PBE0 gives C on Al's site next to Ti on Al's site in alpha-Al2O3 in R-3c (remark: C_Al–Ti_Al(-3) has rearranged away from the named sites; the host may rearrange around C_Al(-3)) an E$_{b}$ for C$_\text{Al}^{-3}$ + Ti$_\text{Al}^{0}$ ⇌ (C$_\text{Al}$–Ti$_\text{Al}$)$^{-3}$ (energy cost of separating the pair) of 1.45 eV.
HSE06 gives Vac$_\text{Mo}$ in Mo$_{10}$Ag$_{6}$O$_{33}$ in P$\bar{1}$ (Wyck. 2i, x/a = 0.18, y/b = -0.0, z/c = 0.68) (remark: further charges may be stable) a (+1/-1) thermodynamic transition level above the valence band edge of 0.41 eV, a (+1/-1) thermodynamic transition level below the conduction band edge of 2.71 eV, a (-1/-2) thermodynamic transition level above the valence band edge of 0.93 eV, a (-1/-2) thermodynamic transition level below the conduction band edge of 2.18 eV, a (-2/-3) thermodynamic transition level above the valence band edge of 2.27 eV and a (-2/-3) thermodynamic transition level below the conduction band edge of 0.84 eV.
r2SCAN gives 3R-NiAgO$_{2}$ (10$\bar{1}$1) (half a layer of Ni termination above O) a WF of 4.5 eV.
HSE06 predicts that a substitutionally disordered alloy of Mo(S$_{0.75}$Te$_{0.25}$)$_{2}$ in P6$_{3}$/mmc has a computed bandgap of 1.4 eV.
r2SCAN+U+rVV10 predicts that W$_{2}$CoCl$_{10}$ in Cc has a site-resolved magnetic moment (Co) of -2.63 Bohr magnetons.
Experimentally, NbB2 (P6/mmm) has a work function of 3.65 eV (probably effective work function, type uncertain, thermionic emission). r2SCAN gives AlB2-type NbB$_{2}$ (0001) (Nb termination above 2 B) a WF of 4.5 eV.
HSE06 predicts that Gd$_\text{Ca}$ in CaF$_{2}$ in Pnma (remark: 4f levels left out) has a (+1/0) thermodynamic transition level above the valence band edge of 9.32 eV, a (+1/0) thermodynamic transition level below the conduction band edge of 0.70 eV, a (0/-1) thermodynamic transition level above the valence band edge of 9.52 eV, a (0/-1) thermodynamic transition level below the conduction band edge of 0.50 eV, a (-1/-2) thermodynamic transition level above the valence band edge of 9.94 eV and a (-1/-2) thermodynamic transition level below the conduction band edge of 0.08 eV.
r2SCAN with HSE06 band edges gives O$_\text{As}$ in Cd$_{2}$SiAs$_{4}$ in Pnma (multiplicity 4, Wyckoff letter c, fractional position 0.1, 0.25, 0.96) a (+1/-1) thermodynamic transition level above the valence band edge of 0.20 eV and a (+1/-1) thermodynamic transition level below the conduction band edge of 0.57 eV.